First-principles data

Within r²SCAN+rVV10, C7H4N3OTl (P-1) is found to have an elastic constant (C44) of 12.8 GPa, an elastic constant (C55) of 6.0 GPa, an elastic constant (C66) of 6.3 GPa, an elastic constant (C14) of 0.1 GPa, an elastic constant (C15) of 1.7 GPa and an elastic constant (C16) of 0.8 GPa. Within r2SCAN, Ti4Fe3Ni (Pmmm) is found to have a magnetisation of 0.16 T and a spin polarisation at Fermi level of 26 %. Within r²SCAN+U+rVV10 shifted to the HSE06 gap, Rb2CrBr2Cl2 (Cmce) is found to have a refractive index at 589 nm (along a) of 1.75, a refractive index at 589 nm (along b) of 1.99 and a refractive index at 589 nm (along c) of 1.99. Sc5CoPt4 (P4/mmm) was studied in r2SCAN, where its largest spin moment within a sphere equals 1.52 μB. MnAu3Zn4 (I4/mmm) was studied in r2SCAN, where its quadrupole coupling size (Zn) equals 1.48 MHz and its highest NQR line (Zn) equals 0.436 MHz. V2Te9 (C2/c) was studied in r²SCAN+rVV10 shifted to the HSE06 gap, where its refractive index at long wavelengths equals 3.83, its electronic permittivity equals 14.7, its refractive index at 589 nm equals 3.91, its birefringence at long wavelengths equals 1.054, its birefringence at 589 nm equals 0.327 and its onset of direct absorption at 1 per μm equals 0.98 eV. Zn2WMoO6 (P21/c) was studied in r²SCAN+U, where its volume equals 10.8 Å³ per atom. Within HSE06, NiGeO3 (R-3) is found to have a calculated band gap of 4.79 eV. Within HSE06, K2PbGeO4 (Pmn21) is found to have a calculated band gap of 4.41 eV. TiRuZn4 (F-43m) was studied in r2SCAN, where its gap slope with pressure equals -1.4 meV/GPa, its calculated gap slope with log volume equals 0.22 eV, its calculated least direct gap slope with log volume equals -0.08 eV and its hydrostatic bulk modulus equals 159 GPa. Within r2SCAN, Ca2ZnZrS5 (Cmc21) is found to have a distance to the next valence band of 0.14 eV. Within r²SCAN+U, KHg2Np3Cl12 (C2/m) is found to have a volume of 46.4 Å³ per atom. Within r²SCAN+rVV10, Sr2GaAlTe5 (Cmc21) is found to have an electron density of states mass of 0.48 m_e, an effective density of conduction states at 300 K of 8.4e+18 per cm³, a distance to the next conduction band of 0.23 eV, a hole mass of 0.76 m_e, a hole density of states mass of 1.1 m_e and an effective density of valence states at 300 K of 3e+19 per cm³. Within r2SCAN, YZrFe8B2 (P6/mmm) is found to have a field gradient Vzz (Y) of 5.02 ×10²¹ V/m², a field gradient's asymmetry (Y) of 0.00, a field gradient Vzz (Zr) of 1.46 ×10²¹ V/m², a field gradient's asymmetry (Zr) of 0.00, a quadrupole coupling size (Zr) of 6.20 MHz and a highest NQR line (Zr) of 1.86 MHz. Zr2FeGa8 (P4/mmm) was studied in r²SCAN + spin-orbit coupling, where its magnetic anisotropy constant equals -0.23 MJ/m³ and its magnetic anisotropy energy equals -0.26 meV per magnetic atom. ScMgNb (P4/nmm) was studied in r2SCAN, where its colour CIELAB (L*) equals 82, its colour CIELAB (a*) equals 3, its colour CIELAB (b*) equals 5 and its colour CIELAB (C*) equals 6. Within r²SCAN+U, Fe5O4F8 (Cmmm) is found to have an electron mass (along c) of 1.0 m_e, an electron mass (along a) of 1.3 m_e and an electron mass (along b) of 24 m_e. KZnCrF6 (P-31c) was studied in r²SCAN+U, where its energy above hull equals 3 meV/atom and its density equals 3.28 g/cm³. C6H4CuN6O4 (C2/m) was studied in r²SCAN+rVV10, where its elastic constant (C44) equals 16.6 GPa, its elastic constant (C55) equals 8.4 GPa, its elastic constant (C66) equals 4.6 GPa, its elastic constant (C15) equals 8.2 GPa, its elastic constant (C25) equals 1.5 GPa and its elastic constant (C35) equals -4.8 GPa. Within r²SCAN+rVV10, Sr2Ag3AuSb4 (P-4m2) is found to have a mean interband ε2 from 800 to 2500 nm of 13. Within r2SCAN, Sc6RuCu5 (Cmmm) is found to have a permittivity at 633 nm (ε1) of 0.59 and a permittivity at 633 nm (ε2) of 11. Within r²SCAN+U, Bi2FePdO6 (P21/c) is found to have an electrons per atom (filled shells, Bi 6s) of 1.8, a band centre from the valence band top (filled shells, Bi 6s) of -9.03 eV, an electrons per atom (filled shells, Bi 6p) of 1.3, a band centre from the valence band top (filled shells, Bi 6p) of -4.57 eV, an electrons per atom (filled shells, Fe 3d) of 5.7 and a band centre from the valence band top (filled shells, Fe 3d) of -6.44 eV. Within r2SCAN, AcNi2Ir3 (P6/mmm) is found to have a formation energy of -0.40 eV per atom. Ca3Cu2Ga2 (Pbcm) was studied in r2SCAN, where its plasma frequency equals 1.93 eV, its rms Fermi velocity equals 2.63 ×10⁵ m/s, its resistivity times mean free path equals 37.7 ×10⁻¹⁶ Ω m², its lowest plasma frequency equals 1.48 eV, its highest plasma frequency equals 2.47 eV and its resistivity times mean free path along best axis equals 24.9 ×10⁻¹⁶ Ω m².